Computed values

| formula | space group | method | result |
|---|---|---|---|
| PbSi3Ge4 | P3m1 | r²SCAN | formation energy per atom 0.16 eV atom⁻¹ |
| strontium trisulfide | Aea2 | r²SCAN | mean atomic volume 25.2 Å^3/atom |